Calculated properties

Task: estimate the r2SCAN result for rhombohedral intermetallic SrPd2Al(10-10) (space group R-3m) (thickness t = 10.0 Å) (remark: doubtful).
Answer: density of states within about 0.2 eV of the Fermi level 0.466 states/eV per atom